Computed values

lanthanum hafnium ruthenium oxide (La2HfRuO6) (#14), (1 0 1) face / r2SCAN meta-GGA (remark: may be polar) / surface energy 1.55 J/m²
Mg-Fe-Ir-Al compound MgFe2Ir4Al (#123), (1 1 2) face / r2SCAN meta-GGA / surface energy 2.42 J/m²
Pt-Sn compound Pt3Sn (#187), (10-10) face / DFT (PBEsol) / surface energy 1.41 J/m²
Rb-In compound RbIn31 (#139), (2 0 1) face / r2SCAN meta-GGA / surface energy 0.32 J/m²
(1 1 4) GaGe2Sb surface (#122) / r2SCAN+rVV10 / surface energy 0.86 J/m²
aluminum vanadium oxide (Al3VO6) (#33), (0 1 1) face / r2SCAN+U (remark: may be polar) / surface energy 1.53 J/m²
(1 0 2) B5CN4 surface (#51) / r2SCAN meta-GGA / surface energy 3.18 J/m²
strontium iridium silicide (SrIrSi4) (#51), (0 1 1) face / DFT (PBEsol) / surface energy 0.67 J/m²
LaSF (P4/nmm), (110) surface / r2SCAN meta-GGA / surface energy 0.80 J/m²
molybdenum technetium carbide (Mo2Tc2C3) (#194), (20-21) face / r2SCAN meta-GGA / surface energy 3.27 J/m²
cesium calcium hydride (Cs3CaH5) (#71), (1 1 0) face / r2SCAN+rVV10 / surface energy 0.26 J/m²
MgHgTe2 (I-42d), (110) surface / r2SCAN+rVV10 / surface energy 0.35 J/m²
Ga2ZrSe2S2 (P3m1), (01-16) surface / r2SCAN meta-GGA (remark: may be polar) / surface energy 0.50 J/m²
ZnH(OH) (#156), (11-20) face / r2SCAN+rVV10 / surface energy 0.52 J/m²
platinum copper silicide (Pt5Cu2Si) (#55), (1 0 0) face / r2SCAN meta-GGA / surface energy 1.84 J/m²
cobalt germanide (Co5Ge) (#67), (2 0 3) face / r2SCAN meta-GGA / surface energy 1.90 J/m²
(2 0 1) Be4Ga3Ge2As3Te4 surface (#17) / r2SCAN+rVV10 / surface energy 0.80 J/m²
(10-15) MoTeSe surface (#187) / r2SCAN+rVV10 (remark: may be polar) / surface energy 0.89 J/m²
Bi2CuO4 (P4/ncc), (102) surface / r2SCAN+U+rVV10 / surface energy 0.82 J/m²
barium vanadium oxide (BaV2O6) (#21), (0 0 1) face / r2SCAN meta-GGA (remark: may be polar) / surface energy 1.68 J/m²
cesium calcium chloride (Cs2CaCl4) (#62), (0 1 1) face / r2SCAN meta-GGA (remark: perhaps lowered by a distortion) / surface energy 0.13 J/m²
(1 1 3) Zr3GeO8 surface (#42) / r2SCAN meta-GGA / surface energy 1.25 J/m²
ScSn2 (P6222), (21-31) surface / r2SCAN meta-GGA / surface energy 0.82 J/m²
TiNi12Zn3 (Im-3m), (211) surface / r2SCAN meta-GGA / surface energy 2.37 J/m²
Rb2SnO3 (Cmcm), (100) surface / r2SCAN meta-GGA / surface energy 0.44 J/m²
(1 0 0) In3AsTe3 surface (#8) / r2SCAN+rVV10 (remark: may be polar) / surface energy 0.53 J/m²
(1 3 0) ordered CdI1.5Br0.5 surface (#36) / r2SCAN meta-GGA / surface energy 0.09 J/m²
barium indium bismuth fluoride (Ba2InBi2F) (#19), (0 1 1) face / r2SCAN+rVV10 / surface energy 0.61 J/m²
(0 1 1) CoOF surface (#31) / r2SCAN+U (remark: may be polar) / surface energy 0.89 J/m²
Mo3Ni20B6 (C2/m), (101) surface, no spin / r2SCAN meta-GGA / surface energy 2.55 J/m²
(4 0 -3) TaOI3 surface (#12) / r2SCAN+rVV10 / surface energy 0.15 J/m²
Zr4BN (P-4m2), (100) surface / r2SCAN meta-GGA / surface energy 2.14 J/m²